First-principles data

amorphous InGaZnO_x (In/Ga/Zn molar ratio 1/1/4), O atom (of a hydroxyl; neighbours Zn at 2.01 Å (which has 4 O), Zn at 2.06 Å (3 O), Zn at 2.08 Å (5 O); H at 1.025 Å; 1.03 Å from the defect) at interstitial H (charge -1; as a hydroxyl; nearest metals Zn at 2.3 Å, Zn at 2.5 Å, Zn at 2.5 Å, Zn at 2.6 Å and Zn at 2.9 Å)
functional: r²SCAN
remark: not checked against measurements; a learned potential made the glass; metals trap two of the electrons, and in HSE06 such forms are almost never as stable as charge +1; includes a lasting rearrangement of the glass; without the cell's charged background, about 0.2 eV higher per unit of positive charge; with the core hole its sign may differ
initial-state O 1s binding-energy shift (relative to its element's mean in the defect-free film): 0.68 eV
initial-state O 1s binding-energy shift (relative to the same atom without the defect): 0.61 eV